First-principles data

O_i point defect near the interface of a-La2O3 on a-SiO2, 2.7 Å into amorphous La2O3 from interface 1, bonded to 2 La + 1 O at charge 0 and to 3 La + 1 Si at charge -2; TASK (remark: one site in one model; shallow levels aren't counted; includes a wider rearrangement of the stack; the defect moves or rebonds away from this site); thermodynamically stable charge state with EF at the valence band maximum of amorphous La2O3: 0.00 e; stable charge state with the Fermi level at the conduction band minimum of a-La2O3: -2 e
interstitial H near the interface of amorphous La2O3 on amorphous HfO2, 1.2 Å into the amorphous La2O3 from interface 1, bonded to 1 O at charge +1, bonded to 3 La at charge -1; DFT-r2SCAN (remark: one site in one model; shallow levels aren't counted; includes a wider rearrangement of the stack); thermodynamically stable charge state with EF at the valence band maximum of amorphous La2O3: 1 e; stable charge state with the Fermi level at the conduction band minimum of a-La2O3: -1 e